compound & space group & system & functional & remark & result \\
\hline
amorphous SiOₓ with x = 1.5 (modelled as Si44O66) & - & reaction Si-Si + H2 → Si-H + H-Si of one molecule with one Si-Si bond, at one 2.34 Å bond picked as typical, with the attacked Si bonded to 2 O and 2 Si, and the leaving Si to 4 Si at angles of 96°, 97° and 104° to the bond & PBE0-D3(BJ) on r²SCAN+rVV10 geometries & the same calculation in r2SCAN+rVV10 missed its lab check on reaction energies; the glass is a bond-switching model & reaction energy (from the free gas and the empty glass, negative if favourable) 0.45 eV \\
the reaction Ru(acac)2(CO)2(g) + 1/2 Si2H6(g) → Ru(s) + SiH3OC(CH3)(CHC(CH3)(O))(g) + 7/2 CHCOH(g) + 1/4 O2(g) & - & acac: acetylacetonate & RPBE//rev-vdW-DF2 & this method missed its lab check, putting depositions too far uphill & electronic reaction energy 10.60 eV; reaction free energy with each gas at 1 bar (200 °C) 7.49 eV; reaction free energy with each gas at 1 bar (300 °C) 6.90 eV; reaction free energy with each gas at 1 bar (400 °C) 6.32 eV \\
amorphous In-Ga-O with In:Ga = 1:2 & - & O atom (neighbours Ga at 1.87 Å (which has 4 O), Ga at 1.91 Å (4 O), Ga at 1.93 Å (4 O)), defect-free, melt-quenched sample 2, broadened by 1 eV, energy scale aligned to the experimental peak of ZnO & r²SCAN with a full core hole & not checked against measurements; a learned potential made the glass & peak cross-section of the O K-edge absorption (1st of 2 peaks) 1.42 Mb; peak cross-section of the O K-edge absorption (2nd of 2 peaks) 0.91 Mb \\
Al4Sb3As & P-43m & S on As's site, an ordered alloy & DD-RSH-CAM & this method missed its lab check & highest stable charge 1 e; lowest stable charge 0.00 e \\